First-principles data

## monoclinic YScO4 (No. 8), under biaxial strain of -1% in the (001) plane
PBEsol results
strain energy per atom: 2.116 meV per atom
average in-plane stress (σxx + σyy)/2 (tensile > 0): -2.736 GPa

## tetragonal CaCrCoC2 (No. 119)
r²SCAN results
volume: 12 Å³ per atom

## trigonal Mn4Ga2GeC (No. 164)
rMS-RPBEl results
density of states within about 0.2 eV of the Fermi energy: 0.558 states/eV per atom
spin polarization ratio near the Fermi energy: -28.75 %
maximum site-projected spin moment: 3.396 μB

## AgSc2AsSe2 (I-4m2)
PET-OMat-S (machine-learned potential) results
bulk elastic modulus: 48 GPa

## PuIr3B2 (P6/mmm), +2.4% biaxial strain in the (0001) plane, other dimensions held
MACE-MPA-0 (machine-learned potential) results
strain energy per atom: 27.29 meV per atom
average in-plane stress (σxx + σyy)/2 (tensile > 0): 12.57 GPa

## triclinic ordered VPtS3Te0.5Se0.5 (No. 1), in the ferromagnetic phase
HSE06+D3(BJ) results
magnetization M: 0.2 μB per atom

## LiSr2AuO4 (P4/mmm)
PBEsol results
effective mass of electrons: 1.06 mₑ

## monoclinic ordered Hf0.5Zr0.5SnS4 (No. 12)
HSE06@PBE results
calculated band gap: 1.2 eV